{"compound": "CdHgSTe", "space_group": "#156", "method": "PET-MAD-S 1.6 (machine-learned potential)", "energy of formation [eV per atom]": -0.4}
{"compound": "HfTa", "space_group": "#166", "system": "(112̄0) facet, thickness t = 6.1 Å", "method": "PBE", "theoretical band gap [eV]": 0.0}
{"compound": "Co₂GdNi₃", "space_group": "#65", "method": "r2SCAN", "remark": "not the ground state; doubtful: it includes the strain energy of another functional's geometry", "energy of mixing from GdCo5 and GdNi5 in the P6/mmm structure [meV/atom]": 0.378}
{"compound": "Ge₃N₈Si₃", "space_group": "#6", "system": "gallium dopant on a germanium site (site 2 of 3), substituted fraction x = 1/6", "method": "PBEsol", "remark": "doubtful", "net spin moment of the cell [μB]": 0.000, "largest spin moment on one atom [μB]": 0.000}
{"compound": "GeSi₃", "space_group": "#156", "system": "neutral silicon vacancy (site 4 of 9), 48-atom simulation cell, Si-rich chemical potentials", "method": "r²SCAN+rVV10", "remark": "doubtful: it includes the strain energy of another functional's geometry", "defect formation energy [eV]": 3.0}
{"compound": "MoTi", "space_group": "#65", "system": "(010) facet, thickness t = 13.9 Å", "method": "revPBE", "surface energy [J/m²]": 2.2}
{"compound": "Au₂Cu₇Zn₃", "space_group": "#150", "method": "PBEsol", "remark": "doubtful: it includes the strain energy of another functional's geometry", "energy of formation [eV per atom]": 0.0}
{"compound": "Ca₅Si₃", "space_group": "#69", "system": "aluminum dopant on a silicon site (8-fold site), substituted fraction x = 1/12", "method": "PBEsol", "substitution energy [eV]": 0.9}
{"compound": "NaAlAsI", "space_group": "Fmmm", "method": "LDA", "theoretical smallest direct gap [eV]": 1.140}
{"compound": "MoP₂", "space_group": "#12", "system": "(100) facet, thickness t = 11.2 Å", "method": "PBE", "mean distance to the nearest neighbour [Å]": 2.414, "distance between the film's outermost nuclei [Å]": 9.382, "shortest distance between two atoms [Å]": 2.253}
{"compound": "Mg₄SSe₂Te", "space_group": "#8", "system": "neutral interstitial lithium, supercell size: 32 atoms, reference: pure elements", "method": "MACE-MPA-0 (machine-learned potential)", "defect formation energy [eV]": -0.2}
{"compound": "C54 TiSi2", "space_group": "Fddd", "system": "(110) surface, 8.2 Å film", "method": "r²SCAN+D3(BJ)", "work function [eV]": 4.0, "experiment": "TiSi2 (Fddd): work function 4 eV"}
{"compound": "Cd₄S₃Se", "space_group": "#38", "method": "Stillinger-Weber (force field)", "volume [Å³ per atom]": 26}
{"compound": "NaCl-type OSr", "method": "HSE06", "theoretical widest gap near the Fermi level [eV]": 4.750, "theoretical gap between filled and empty levels [eV]": 4.750, "experiment": "band gap 5.8 eV"}
{"compound": "Ga₃InS₂Te₂", "space_group": "#156", "system": "arsenic dopant on a tellurium site (site 2 of 2), substituted fraction x = 1/8", "method": "PBE+D3(BJ)", "remark": "doubtful", "net spin moment of the cell [μB]": 0.331, "largest spin moment on one atom [μB]": 0.021}
{"compound": "hexagonal CrSi₂", "system": "(0001) facet, thickness t = 8.5 Å", "method": "PBE", "remark": "doubtful", "surface energy [J/m²]": 1.9}
{"compound": "Cd₂HgS₈Zn₅", "space_group": "#6", "method": "LDA", "density [g/cm³]": 5.074, "mean distance to the nearest neighbour [Å]": 2.332, "lattice constant a [Å]": 6.760, "lattice constant b [Å]": 3.851, "lattice constant c [Å]": 12.68, "β of the conventional cell [°]": 90.08}
{"compound": "LiSbTe₂", "space_group": "#166", "system": "neutral lithium vacancy, (0001) biaxial strain ε = -1% (indexed on the ordered crystal's axes), 28 atoms per cell", "method": "PBE+D3(BJ)", "theoretical widest gap near the Fermi level [eV]": 0.680, "theoretical gap between filled and empty levels [eV]": 0.000}
{"compound": "NbMo2", "space_group": "Fmmm", "method": "PET-MAD-S 1.6 (machine-learned potential)", "bulk modulus [GPa]": 160}
{"compound": "MoRu", "space_group": "#187", "system": "(112̄0) facet, thickness t = 6.8 Å", "method": "PBEsol", "density of states within about 0.2 eV of the Fermi level [states/eV per atom]": 1.206}
{"compound": "CoPd", "space_group": "#187", "system": "(112̄0) facet, thickness t = 9.3 Å", "method": "PBE", "work function [eV]": 4.3}
{"compound": "Ge₂Si₂TaW", "space_group": "#38", "system": "gallium dopant on a germanium site (next to 5 Si, 2 Ta and 3 W), substituted fraction x = 1/12", "method": "PBE", "remark": "doubtful: it includes the strain energy of another functional's geometry", "substitution energy [eV]": 0.0}
{"compound": "BGaP₂", "space_group": "#156", "method": "PBE+D4", "hole mass (harmonic mean over directions) [m_e]": 0.320}
{"compound": "AlO₃Sc perovskite", "method": "PBE", "remark": "doubtful: it includes the strain energy of another functional's geometry", "energy of formation [eV per atom]": -3.3}
{"compound": "CGe₃Si₄", "space_group": "#38", "system": "neutral silicon vacancy (next to 1 C), supercell size: 32 atoms", "method": "r2SCAN", "density of states within about 0.4 eV of the Fermi level [states/eV per atom]": 0.173}
{"compound": "AsBr₂ClSb₂", "space_group": "#31", "method": "PBE+D3(BJ)", "remark": "doubtful: the cell's symmetry or starting geometry may have kept it from a lower structure", "energy of formation [eV per atom]": -0.5}
{"compound": "B₄ReRu", "space_group": "#187", "system": "neutral interstitial carbon, supercell size: 24 atoms", "method": "r2SCAN", "largest shift of a host atom [Å]": 0.863}
{"compound": "orthorhombic CaCl₂", "space_group": "#58", "system": "(010) facet, thickness t = 9.7 Å", "method": "PET-OMat-S (machine-learned potential)", "surface energy [J/m²]": 0.2}
{"compound": "hcp Mg", "space_group": "P63/mmc", "system": "neutral Mg vacancy, 36-atom cell", "method": "PBEsol", "density of states within about 0.4 eV of the Fermi level [states/eV per atom]": 0.409}
{"compound": "breithauptite (NiSb)", "space_group": "#194", "system": "germanium dopant on an antimony site, substituted fraction x = 1/16", "method": "optB88-vdW", "remark": "doubtful: it includes the strain energy of another functional's geometry", "substitution energy [eV]": 0.0}
{"compound": "N₂SiZn", "space_group": "#166", "system": "(112̄0) facet, thickness t = 8.5 Å", "method": "PBEsol", "mean distance to the nearest neighbour [Å]": 1.847, "distance between the film's outermost nuclei [Å]": 7.764, "shortest distance between two atoms [Å]": 1.735}
{"compound": "YCo3NiB", "space_group": "P6/mmm", "method": "PBEsol", "density of states within about 0.4 eV of the Fermi level [states/eV per atom]": 1.241, "energy of mixing from YNi4B and YCo4B in the P6/mmm structure [meV/atom]": 9.743}